| formula | space group | case | theory | remark | result |
|---|---|---|---|---|---|
| beta1-Cu₃Al | Fm3̄m | -0.75% biaxial strain in the (110) plane | SCAN+rVV10 | - | DOS within ~0.2 eV of E_F 0.249 states/eV per atom; average v_F 12.30 10⁵ m/s; E(ε) − E(0) 2.072 meV atom⁻¹; mean biaxial stress (tension positive) -2.253 GPa |
| Mg4PdZn2 | R-3m | on the lattice of Mg4PdAu2 | PBEsol | - | DOS within ~0.2 eV of E_F 0.313 states/eV per atom |
| Sr₂ZrIrO₆ | C2/m | at 6 GPa | AM05 | - | DOS within ~0.2 eV of E_F 0.505 states/eV per atom; degree of spin polarisation around E_F -22.94 %; maximum local spin moment 0.398 μB |
| Hf₅TaAg₂ | P4̄m2 | - | PBEsol | - | DOS within ~0.2 eV of E_F 0.921 states/eV per atom |
| Gd2Pd6In | P-3m1 | - | LDA+U | doubtful | DOS within ~0.2 eV of E_F 0.364 states/eV per atom |
| Ru₂Ge | P6₃/mmc | on the lattice of Co2Ge | r²SCAN | - | DOS within ~0.2 eV of E_F 1.002 states/eV per atom |
| Ni₃AlGe₂ | P4/mmm | at 2.5 GPa | LDA | - | DOS within ~0.2 eV of E_F 0.400 states/eV per atom |
| Ni3InSnS2 | R-3m | +1.5% biaxial strain in the (0001) plane | HISS | - | DOS within ~0.2 eV of E_F 0.276 states/eV per atom; E(ε) − E(0) 3.284 meV atom⁻¹; mean biaxial stress (tension positive) 2.160 GPa |
| Nb3ZnIn2 | P4/mmm | at 3 GPa | PBEsol | doubtful | DOS within ~0.2 eV of E_F 0.420 states/eV per atom |
| Ru₂IrCo₃Ni₂ | Pmmm | +0.75% biaxial strain in the (001) plane | PBEsol | - | DOS within ~0.2 eV of E_F 1.226 states/eV per atom; degree of spin polarisation around E_F -10.87 %; maximum local spin moment 1.577 μB; E(ε) − E(0) 1.458 meV atom⁻¹; mean biaxial stress (tension positive) 2.818 GPa |
| Nb₃CrAl₂B₂ | P3m1 | - | PBEsol | - | DOS within ~0.2 eV of E_F 0.455 states/eV per atom; Voigt–Reuss–Hill shear modulus 107.4 GPa; E_Hill 265.0 GPa; elastic constant C11 294.8 GPa; elastic constant C12 91.37 GPa; elastic constant C13 116.3 GPa |
| bcc Sn | Im-3m | at 4.5 GPa | r²SCAN | - | DOS within ~0.2 eV of E_F 0.517 states/eV per atom; average v_F 16.37 10⁵ m/s |
| Fe₄NiGa₂ | R3̄m | - | LDA | - | DOS within ~0.2 eV of E_F 0.459 states/eV per atom; degree of spin polarisation around E_F 16.65 %; maximum local spin moment 2.135 μB |
| NiCuSn | Imma | at 4.5 GPa | PBEsol | - | DOS within ~0.2 eV of E_F 0.597 states/eV per atom |
| HfReS2Se2 | P-3m1 | - | r2SCAN+SOC | - | DOS within ~0.2 eV of E_F 0.491 states/eV per atom; maximum local spin moment 1.468 μB; largest absolute orbital contribution to an atom's magnetic moment 0.107 μB |
| ZrAuSn | P6̄m2 | - | WC | - | DOS within ~0.2 eV of E_F 0.555 states/eV per atom |
| Pd₃Mn₇ | C2/m | - | r²SCAN | doubtful: it relaxed to a cell whose proportions differ from the given one's by over 8% | DOS within ~0.2 eV of E_F 0.579 states/eV per atom; degree of spin polarisation around E_F -49.54 %; maximum local spin moment 4.119 μB |
| Ti₅Mn₃ | P4/mmm | - | r²SCAN | - | DOS within ~0.2 eV of E_F 1.138 states/eV per atom |
| Pt₂In | P6₃/mmc | +2% biaxial strain in the (0001) plane | r²SCAN | - | DOS within ~0.2 eV of E_F 0.341 states/eV per atom; E(ε) − E(0) 16.53 meV atom⁻¹; mean biaxial stress (tension positive) 7.446 GPa |
| CrNi₆Al | P4/mmm | - | PBEsol+SOC | - | DOS within ~0.2 eV of E_F 0.880 states/eV per atom; maximum local spin moment 1.315 μB; largest absolute orbital contribution to an atom's magnetic moment 0.011 μB |
| TiNi₃ | P6₃/mmc | - | OFR2 | - | DOS within ~0.2 eV of E_F 0.312 states/eV per atom |
| PbInAsSe | R3m | on the lattice of CdInAsSe | TASK | - | DOS within ~0.2 eV of E_F 0.077 states/eV per atom |
| CdRuGa | Cmcm | - | mBEEF | - | DOS within ~0.2 eV of E_F 0.354 states/eV per atom |
| HfPd₂Co | P4/mmm | - | PBEsol | - | DOS within ~0.2 eV of E_F 0.710 states/eV per atom; average v_F 2.383 10⁵ m/s; degree of spin polarisation around E_F -82.25 %; maximum local spin moment 0.808 μB; magnetocrystalline anisotropy energy (positive for an easy axis) -0.028 meV atom⁻¹; magnetocrystalline anisotropy energy per unit volume (positive values favor an easy axis) -0.313 MJ/m³ |
| ZrCo₂P₂ | I4/mmm | - | LDA (VWN) | - | DOS within ~0.2 eV of E_F 0.655 states/eV per atom; degree of spin polarisation around E_F 0.03 %; maximum local spin moment 0.364 μB |
| CaYLi₂Sn₂ | P3̄m1 | - | PBEsol | - | DOS within ~0.2 eV of E_F 0.446 states/eV per atom |
| Sr₃Al₂Ge₂ | Immm | -1.5% biaxial strain in the (100) plane | PBEsol | - | DOS within ~0.2 eV of E_F 0.304 states/eV per atom; E(ε) − E(0) 3.972 meV atom⁻¹; mean biaxial stress (tension positive) -1.509 GPa |
| B2 IrAl | Pm3̄m | -0.75% uniaxial strain along [001] | LDA | doubtful: the average over energy may be far from the value at the Fermi level itself, and can even change the other way | DOS within ~0.2 eV of E_F 0.352 states/eV per atom |
| ordered IrAl₀.₅Ga₀.₅ | Fm3̄m | - | TM | doubtful: the average over energy may be far from the value at the Fermi level itself, and can even change the other way | DOS within ~0.2 eV of E_F 0.383 states/eV per atom; average v_F 3.727 10⁵ m/s |
| NpN₂ | Fm3̄m | - | r²SCAN | - | DOS within ~0.2 eV of E_F 0.815 states/eV per atom; average v_F 1.966 10⁵ m/s; degree of spin polarisation around E_F 100 %; Voigt–Reuss–Hill shear modulus 107.8 GPa; E_Hill 280.5 GPa; elastic constant C11 484.2 GPa |
| TaAg | P4/mmm | - | PBEsol | - | DOS within ~0.2 eV of E_F 0.891 states/eV per atom; average v_F 5.380 10⁵ m/s |
| RuCo₂Ni | Cm | - | rSCAN | - | DOS within ~0.2 eV of E_F 1.046 states/eV per atom; average v_F 2.814 10⁵ m/s; degree of spin polarisation around E_F -35.16 %; maximum local spin moment 1.918 μB |